First-principles data

MgHf4N5 [I4/m] was studied in DFT-r2SCAN, where its average volume per atom equals 11 Å^3/atom.